{"formula": "wurtzite Al0.67Sc0.33N with 4.17% Mg and 4.17% Si on the cation sublattice", "case": "stress-free, Al28Sc16Si2Mg2N48 SQS supercell, one configuration, monodomain", "xc": "HSE", "remark": "not checked against measurements", "33 component of the piezoelectric stress tensor e [C m⁻²]": 2.46, "31 component of the piezoelectric stress tensor e [C m⁻²]": -0.70, "15 component of the piezoelectric stress tensor e [C m⁻²]": -0.25, "piezoelectric stress constant e31,f of a clamped thin film [C m⁻²]": -2.28}
{"formula": "second transition state in the aqueous cleavage of the Si-N bond of SiH-NH at a corner of the cage Si4(NH)6, whose other corners bear H (a cluster model of silicon nitride) by HF2⁻", "case": "3 further explicit waters, etchant at 1 mol/L, associative path; at this point: Si-N breaks", "xc": "ωB97M-V/SMD//B3LYP-D4", "bond order (Wiberg) of the Si–N linkage to the departing fragment": 0.20, "central Si atomic charge (IAO) [e]": 1.57, "IAO partial charge of the leaving nitrogen atom [e]": -1.00}
{"formula": "elementary step Al(C2H5)3F* → Al(C2H5)3* + F* at the Al/Ir-terminated (110) surface of IrAl", "xc": "r2SCAN+rVV10//rev-vdW-DF2", "remark": "this method puts whole depositions too far uphill; a bond is so stretched that an adsorbate may be little more than its pieces", "reaction energy at infinite separation of the adsorbed species [eV]": 0.93}
{"formula": "tetragonal BaTiO3", "case": "Co substituting for Ti, under the most favourable growth conditions for the dopant, Δμ_Co = -1.57 eV and Δμ_Ti = -8.32 eV relative to the elemental phases", "xc": "r2SCAN with HSE06 band edges", "remark": "the perfect host is probably unstable at 0 K; not checked against measurements", "defect formation energy at the valence band maximum (q = +3) [eV]": -0.64, "defect formation energy at the valence band maximum (q = +2) [eV]": -0.37, "defect formation energy at the valence band maximum (q = +1) [eV]": 0.28, "defect formation energy at the valence band maximum (q = 0) [eV]": 1.25, "defect formation energy at the valence band maximum (q = -1) [eV]": 2.25, "defect formation energy at the valence band maximum (q = -2) [eV]": 3.89}
{"formula": "In-Ga-Zn oxide (amorphous, 4:2:3 metal atomic ratio)", "case": "Ga atom (bonded to 4 O at 1.82 to 1.88 Å), undefected host, quenched structure no. 4", "xc": "r²SCAN", "remark": "such values missed their lab check; a learned potential made the glass", "C_Q (e²qQ/h) of ⁷¹Ga [MHz]": -14.1, "η (EFG)": 0.58}
{"formula": "reaction Al(iPr-amd)(C2H5)2* → Al(iPr-amd)(C2H5)* + C2H5* on Al/Ni-terminated NiAl(110)", "case": "iPr-amd: N,N'-diisopropylacetamidinate", "xc": "r2SCAN+rVV10//rev-vdW-DF2", "remark": "the same calculation in rev-vdW-DF2 missed its lab check", "E_TS − E_IS, with the adsorbed reactant as initial state [eV]": 0.76, "E_TS relative to the gas-phase reactant [eV]": -0.23}
{"formula": "H⁻ formation via the gas-phase ion-pair process AgH + e → H⁻ + Ag⁺ + e", "xc": "CCSD(T)//ωB97X-D3(BJ)", "remark": "not checked against measurements", "thermochemical reaction threshold ΔE(0 K) [eV]": 9.13}
{"formula": "amorphous SiO2 with 4.1 OH per nm²", "case": "reaction [C2H3O2]* + Ru(tmm)(CO)3 → [C2H3O2]Ru(tmm)(CO)2* + CO (Ru(tmm)(CO)3 = tricarbonyl(trimethylenemethane)ruthenium) at a full inhibitor layer of acetic acid (bound by AcOH + OH* → C2H3O2* + H2O; 3.4 per nm²), 1.45 nm² cell, gas at 10 Pa", "xc": "transition-state theory on HSE06-D3(BJ)//r2SCAN+rVV10", "remark": "not checked against measurements; an unconfirmed saddle; one patch of a glass that a learned potential made; the slab has a lower form; with estimated vibrations", "Arrhenius activation energy of the surface reaction starting from the adsorbed state at 250 °C [eV]": 1.83, "base-10 logarithm of the unimolecular rate constant from the adsorbed state in s⁻¹ at 250 °C": -5.7, "log10 of the rate constant of the reverse reaction in s⁻¹ at 250 °C": 7.4, "log10 γ (γ = reaction probability per collision) at 250 °C": -18.1}
{"formula": "polar orthorhombic (Pca21) ZrO2 with Ce on 6.25% of the cation sites", "case": "(111) film at -1% biaxial strain, one quasi-random Zr30Ce2O64 cell, uniform polarization reversal with oxygen crossing the cation planes, through Pbcm", "xc": "r2SCAN+rVV10", "anion switching displacement relative to the cations (mean) [angstrom]": 0.701, "average effective charge carried by an anion during switching [e]": -2.03}
{"formula": "the reaction CH3N(CH2)CH2CHN(C)CH3* → CH3N(C)CHCH2N(CH2)CH2* + H* on Al/Co-terminated CoAl(110)", "xc": "harmonic transition-state theory on optB88-vdW//rev-vdW-DF2", "remark": "the same calculation in rev-vdW-DF2 missed its lab check on barriers", "200 °C forward rate constant, log10(k/s⁻¹)": 6.4, "300 °C forward rate constant, log10(k/s⁻¹)": 7.5, "400 °C forward rate constant, log10(k/s⁻¹)": 8.3, "log10 of the reverse reaction rate per site in s⁻¹ at unit coverages and 300 °C": 5.1}
{"formula": "loss of one H atom from adsorbed CH2 to the surface, forming CH* and H*, on Al-terminated CuAl2(001) (θ phase)", "xc": "rev-vdW-DF2", "remark": "the surface itself rearranges", "d(C–H) at the transition state for the bond being cleaved [angstrom]": 1.60, "modulus of the imaginary harmonic frequency of the transition structure on a rigid slab [cm^-1]": 1234, "net charge on the adsorbate at the saddle point (Bader partitioning) [e]": -2.12, "zero-point energy contribution to the forward activation barrier [eV]": -0.19}
{"formula": "In-Ga-Zn oxide (amorphous, 1:3:2 metal atomic ratio)", "case": "Ga atom (bonded to 5 O; 3.82 Å from the defect) at an O vacancy holding two H (charge +2; as one H on metal and a hydroxyl; the missing O was bonded to 2 Ga and 1 Zn; nearest metals Ga at 1.9 Å, Ga at 2.0 Å, Zn at 2.9 Å, Ga at 3.3 Å and Ga at 3.3 Å)", "xc": "r²SCAN", "remark": "such values missed their lab check; a learned potential made the glass", "C_Q (e²qQ/h) of ⁷¹Ga [MHz]": 25.0, "η (EFG)": 0.35}
{"formula": "anatase (TiO2)", "case": "Ge substituting for Ti, lowest-energy configuration for each charge state", "xc": "r²SCAN", "remark": "one charge would lose its carrier to a band; not checked against measurements", "donor level (+1/0) above E_v [eV]": -0.02, "∂(ε(+1/0) − E_VBM)/∂P [meV/GPa]": -9, "pressure coefficient of the (+1/0) transition level relative to the conduction band, as depth below the CBM [meV/GPa]": 6}
{"formula": "C", "sg": "Fd-3m", "case": "Y on C's site, charge -1, no free-carrier scattering, 1e20 defects/cm³", "xc": "HSE06 (partly with r2SCAN force constants) + T-matrix and Boltzmann transport", "remark": "the same calculation in r2SCAN missed its lab check on dopants that give free carriers; from a small supercell, whose images affect the defect strongly", "average phonon-defect scattering rate at 4 THz [ns⁻¹]": 710, "average phonon-defect scattering rate at 6 THz [ns⁻¹]": 26, "average phonon-defect scattering rate at 8 THz [ns⁻¹]": 33, "average phonon-defect scattering rate at 12 THz [ns⁻¹]": 85, "average phonon-defect scattering rate at 16 THz [ns⁻¹]": 180, "average phonon-defect scattering rate at 24 THz [ns⁻¹]": 140}
{"formula": "amorphous InGaZnO4", "case": "Ga atom (neighbours O at 1.79, 1.89 and 1.96 Å; H at 1.61 Å; nearest metal Zn at 2.68 Å; 1.61 Å from the defect) at interstitial H (charge -1; as H on metal; nearest metals Ga at 1.6 Å, Zn at 1.7 Å, In at 2.9 Å, Zn at 3.0 Å and Zn at 3.5 Å)", "xc": "HSE06 ΔSCF on r2SCAN geometries", "remark": "not checked against measurements; a learned potential made the glass; usually not the lowest form at this charge; includes a lasting rearrangement of the glass; without the cell's charged background, about 0.2 eV higher per unit of positive charge", "Ga 2p core-level binding energy shift relative to the Ga average in the defect-free film [eV]": 0.50}
{"formula": "Al(CH3CH(CH2)CH3)Cp adsorbed on Al-terminated RuAl(100)", "xc": "r2SCAN+rVV10//rev-vdW-DF2", "remark": "the same calculation in rev-vdW-DF2 missed its lab check", "formation energy relative to Al(s), CH4(g) and H2(g) [eV]": 8.29}
{"formula": "gaseous Mo(iPrCp)⁺", "case": "triplet, rearranged, cation of: (isopropylcyclopentadienyl)molybdenum", "xc": "ωB97X-D3(BJ)", "stockholder (Hirshfeld) charge on Mo [e]": 0.63, "Hirshfeld spin population ρ_spin(Mo)": 1.78}
{"formula": "subsurface F migration toward the (110) surface of Mo", "case": "1.8 F atoms/nm², from its most stable site 2.15 to 4.3 Å deep to that on the surface", "xc": "r2SCAN+rVV10 + harmonic transition-state theory on rescaled rev-vdW-DF2 geometries and vibrations", "remark": "not checked against measurements", "decadic logarithm of the 200 °C rate coefficient in s⁻¹": 3.2, "decadic logarithm of the 300 °C rate coefficient in s⁻¹": 4.9, "decadic logarithm of the 400 °C rate coefficient in s⁻¹": 6.1}
{"formula": "amorphous HfO2 surface with an OH density of 6.7 nm⁻²", "case": "full inhibitor layer of HCOOH (bound by HCOOH + OH* → CHO2* + H2O), 6.7 molecules per nm² in a 1.19 nm² surface cell", "xc": "rev-vdW-DF2//r2SCAN+rVV10", "remark": "r2SCAN+rVV10 missed its lab check on layers' densities and losses; one patch of a glass that a learned potential made", "average energy change of the reaction per molecule [eV]": -0.28, "reaction energy of re-inserting the least stable molecule into the layer [eV]": 0.26}
{"formula": "a-Ga-Zn-O (cation ratio Ga:Zn = 1:1)", "case": "Zn atom (bonded to 4 O; 3.10 Å from the defect) at an O vacancy holding one H (charge +1; as H on metal; the missing O was bonded to 2 Ga and 2 Zn; nearest metals Zn at 1.8 Å, Zn at 2.0 Å, Ga at 2.5 Å, Zn at 3.0 Å and Ga at 3.0 Å)", "xc": "LAK on r2SCAN geometries", "remark": "such values missed their lab check; a learned potential made the glass", "electric quadrupole interaction constant C_Q(⁶⁷Zn) [MHz]": -22.3}
{"formula": "dissociation of SnFBr into SnF and Br in the gas phase", "xc": "CCSD(T)//ωB97X-D3(BJ)", "remark": "not checked against measurements", "bond cleavage energy at 0 K [eV]": 3.44}
{"formula": "tetragonal (P42/nmc) phase of HfO2 doped with Er on 6.25% of cation sites, with 1.56% of the O sites vacant for charge compensation", "case": "Hf30Er2O63 SQS supercell, one configuration, matched to the polar phase's (001) plane at -2% biaxial strain, own lowest-energy orientation", "xc": "r2SCAN+rVV10", "remark": "not checked against measurements", "direction-averaged optical permittivity": 4.74}
{"formula": "polar orthorhombic Hf0.5Zr0.5O2 with Ce substituting for 6.25% of the cations", "case": "(001) film, equibiaxial strain +1%, one SQS realization, cell contents Hf15Zr15Ce2O64", "xc": "r2SCAN+rVV10", "average QTAIM atomic charge of Ce [e]": 2.42, "average QTAIM atomic charge of Hf [e]": 2.73, "average QTAIM atomic charge of Zr [e]": 2.69, "average QTAIM atomic charge of O [e]": -1.35}
{"formula": "aq. reaction producing HF + SiF(OH)3 from H2O + SiF2(OH)2", "case": "1 molar in pure water, molecules treated as undissociated, explicit solvent omitted", "xc": "PBE0-D3(BJ)/SMD//B3LYP-D4", "remark": "checked against only a few measurements; the continuum hydrates HF too weakly", "ΔG of reaction (25 °C) [kJ mol⁻¹]": 27.6}
{"formula": "polar orthorhombic (Pca21) HfO2 with In on 6.25% of the cation sites and compensating vacancies on 1.56% of the O sites", "case": "(111) film with ε_xx = ε_yy = +2% in the film plane, one quasirandom Hf30In2O63 supercell, monodomain, index 1 for the long axis, index 3 for the polarization direction relative to fluorite", "xc": "r2SCAN+rVV10", "remark": "not checked against measurements", "elastic constant C44 [GPa]": 85, "elastic constant C55 [GPa]": 68, "elastic constant C66 [GPa]": 108}
{"formula": "isolated Na⁰–Ge⁰ atom pair", "case": "lowest state found, referenced to the free atoms", "xc": "scalar-relativistic LDA", "remark": "not checked against measurements", "interaction energy at a separation of 0.45 Å [eV]": 953.0, "interaction energy at a separation of 0.5 Å [eV]": 701.8, "interaction energy at a separation of 0.6 Å [eV]": 409.7, "interaction energy at a separation of 0.7 Å [eV]": 248.1, "interaction energy at a separation of 0.8 Å [eV]": 147.7, "interaction energy at a separation of 0.9 Å [eV]": 88.82}
{"formula": "zinc-blende BP", "sg": "F-43m", "case": "Na on B's site", "xc": "r²SCAN", "minimum Na–P interatomic distance in charge state +1 [angstrom]": 2.29, "displacement of Na from the lattice site in charge state +1 [angstrom]": 0.72, "minimum Na–P interatomic distance in charge state 0 [angstrom]": 2.30, "displacement of Na from the lattice site in charge state 0 [angstrom]": 0.76, "minimum Na–P interatomic distance in charge state -1 [angstrom]": 2.29, "displacement of Na from the lattice site in charge state -1 [angstrom]": 0.74}
{"formula": "adsorbed PH3 on bare W(110)", "case": "coverage 0.88 per nm², reacted: split into PH (on W) and 2 × H (on W), 2 P-H bonds opened", "xc": "RPBE", "remark": "the same calculation in r2SCAN+rVV10 missed its lab check; other products may be lower", "E_ads for reactive adsorption from the gas phase (negative if exothermic) [eV]": -3.31}
{"formula": "SiH2Cl* → SiHCl* + H* step on the Ni-terminated δ-Ni2Si(100) slab (axes b < a < c)", "xc": "r2SCAN+rVV10//rev-vdW-DF2", "remark": "not checked against measurements", "reaction energy at infinite separation of the adsorbed species [eV]": 0.35}
{"formula": "a 6-atom Co cluster on monolayer MoSe2", "case": "lowest form found, unreacted with the surface", "xc": "r2SCAN+rVV10", "remark": "this method missed its lab check; the reference is hcp Co, though this method puts fcc lower", "ΔE per atom relative to bulk metal [eV]": 2.04}
{"formula": "wurtzite-phase ZnO", "case": "film orientation (0001), biaxial strain ε = +3%", "xc": "r2SCAN+rVV10", "remark": "not checked against measurements", "piezoelectrically stiffened longitudinal sound velocity along the c axis [km s⁻¹]": 5.90}
{"formula": "Si substituting for Cu at the coincidence interface of Al-terminated θ-CuAl2(001) with TiN(001)", "case": "substituting for Cu 2.2 Å from the interface plane, one solute atom per 0.72 nm², matched at 1:4 surface cells, rotated by 0°, TiN strained by 0.3% and 0.3%", "xc": "r²SCAN", "remark": "not checked against measurements; an idealized interface, with no sites tried inside the TiN", "solute binding energy relative to a substitutional site in bulk CuAl2, negative if bound [eV]": 0.40}